Simulation summary

compound	symmetry	system	functional	cost of replacing a hole by a proton [eV]
Al2Si2O7	#15	-	derived from the study of a defect (r2SCAN, against HSE06's band edges), and from the study of self-trapping (r2SCAN, with the carrier's self-interaction removed)	-1.28
Y3InO6	R-3	interstitial H	derived from the study of a defect (r2SCAN, against HSE06's band edges), and from the study of self-trapping (r2SCAN, with the carrier's self-interaction removed)	-1.31
Ba2ZnO3	#15	H_i	derived from the study of a defect (r2SCAN, against HSE06's band edges), and from the study of self-trapping (r2SCAN, with the carrier's self-interaction removed)	-0.98
Bi3InO6	#148	-	derived from the study of a defect (r2SCAN, against HSE06's band edges), and from the study of self-trapping (r2SCAN, with the carrier's self-interaction removed)	-0.69
Sr2GeO4	Pna21	interstitial H	derived from the study of a defect (r2SCAN, against HSE06's band edges), and from the study of self-trapping (r2SCAN, with the carrier's self-interaction removed)	-1.15
TbCuW2O8	#2	H_i	derived from the study of a defect (r2SCAN, against HSE06's band edges), and from the study of self-trapping (r2SCAN, with the carrier's self-interaction removed)	-0.07
Rb2LiAsO4	Cmc21	interstitial H	derived from the study of a defect (r2SCAN, against HSE06's band edges), and from the study of self-trapping (r2SCAN, with the carrier's self-interaction removed)	-0.90
Bi3Ga5O12	#230	H_i	derived from the study of a defect (r2SCAN, against HSE06's band edges), and from the study of self-trapping (r2SCAN, with the carrier's self-interaction removed)	-0.96